We ran HISS on Ge4S3Se2Sr [Immm] and found that its calculated E_g is 1.18 eV.
We ran vdW-DF-cx on NaLaZrO4 [P4/nmm] (remark: doubtful: it includes the strain energy of another functional's geometry) and found that its enthalpy of formation is -3.19 eV/atom.
We ran r2SCAN meta-GGA on MgIn2Se4 [P-42m] and found that its enthalpy of formation is -0.92 eV/atom.
We ran r2SCAN meta-GGA on Cd3S2Te2Zn [Fmm2] and found that its harmonic mean of the directional hole effective masses is 0.267 m_0.